Computed values

TiMnSb (001) surface [P4/nmm] / DFT-r2SCAN / surface energy σ: 0.68 J m-2
YAlCO (20-21) surface [P6$_{3}$mc] / DFT-r2SCAN (remark: may be polar) / surface energy σ: 1.72 J m-2
TiPd$_{2}$ (001) surface [I4/mmm] / DFT-r2SCAN / surface energy σ: 1.80 J m-2
bcc Fe (111) surface / DFT-r2SCAN / surface energy σ: 2.76 J m-2 [measured: Fe (δ, Im-3m): mean surface energy 2.08 J/m² (at the melting point)]
K$_{2}$TeS$_{4}$ (100) surface [C2/m] / r²SCAN+rVV10 / surface energy σ: 0.34 J m-2
MnCuAl$_{2}$ (100) surface [I4/mmm] / DFT-r2SCAN / surface energy σ: 1.43 J m-2
Li2Mo3S4 [P1], (011) surface / r²SCAN+rVV10 / surface energy σ: 0.86 J m-2
Ti$_{6}$C$_{5}$ (10-1) surface [C2/m] / DFT-r2SCAN / surface energy σ: 2.02 J m-2
MgPt$_{2}$Si$_{2}$ (11-1) surface [C2/m] / DFT-r2SCAN / surface energy σ: 1.13 J m-2
Ru2MnAl [Fm-3m], (111) surface / DFT-r2SCAN / surface energy σ: 3.05 J m-2
SrAl$_{2}$Sb$_{2}$O$_{7}$ (0001) surface [R32] / DFT-r2SCAN (remark: may be polar) / surface energy σ: 1.91 J m-2
monoclinic K$_{2}$TeBr$_{6}$ (10-2) surface [P2$_{1}$/c] / r²SCAN+rVV10 / surface energy σ: 0.15 J m-2
Co6Si2B [P-62m], (20-21) surface / DFT-r2SCAN / surface energy σ: 2.35 J m-2
CoInGe [Pnma], (001) surface / DFT-r2SCAN / surface energy σ: 0.95 J m-2
Ta$_{2}$ReOs (110) surface [Fm-3m] / DFT-r2SCAN / surface energy σ: 2.74 J m-2
NaAu$_{4}$F$_{5}$ (130) surface [I4/m] / r²SCAN+rVV10 / surface energy σ: 0.26 J m-2
orthorhombic LaScO$_{3}$ (001) surface [Pnma] / DFT-r2SCAN / surface energy σ: 1.31 J m-2
TaGa3 [I4/mmm], (112) surface / DFT-r2SCAN / surface energy σ: 1.24 J m-2
ZrCr$_{2}$ (023) surface [Cmcm] / DFT-r2SCAN / surface energy σ: 2.02 J m-2
Mn$_{3}$Fe$_{3}$Ga$_{2}$ (100) surface [P-4m2] / DFT-r2SCAN / surface energy σ: 1.84 J m-2
Se$_{2}$I$_{2}$ (010) surface [Aea2] / r²SCAN+rVV10 / surface energy σ: 0.17 J m-2
Nb4FeP [P4/mcc], (001) surface, no spin / DFT-PBEsol / surface energy σ: 2.55 J m-2
MnFe$_{7}$ (116) surface [I4/mmm] / DFT-r2SCAN / surface energy σ: 2.34 J m-2
B2 MnRh (100) surface / DFT-r2SCAN / surface energy σ: 2.15 J m-2
C38-type MnAlGe (001) surface / DFT-r2SCAN / surface energy σ: 1.27 J m-2
ordered Zr$_{0.25}$Ti$_{0.75}$ (21-30) surface [P6$_{3}$/mmc] / DFT-r2SCAN / surface energy σ: 2.00 J m-2
TaCo2B2 [I4/mmm], (110) surface, no spin / DFT-r2SCAN / surface energy σ: 3.40 J m-2
PbPo (210) surface [Fm-3m] / r²SCAN+rVV10 / surface energy σ: 0.39 J m-2
Zr2Al3 [Fdd2], (101) surface / DFT-r2SCAN / surface energy σ: 1.87 J m-2
Ni$_{7}$Ge$_{4}$ (121) surface [Imm2], no spin / DFT-r2SCAN / surface energy σ: 1.60 J m-2
perovskite TlCrO$_{3}$ (100) surface / DFT-r2SCAN / surface energy σ: 1.36 J m-2
DyV$_{2}$Ga$_{4}$ (211) surface [I4/mmm] / DFT-r2SCAN / surface energy σ: 1.51 J m-2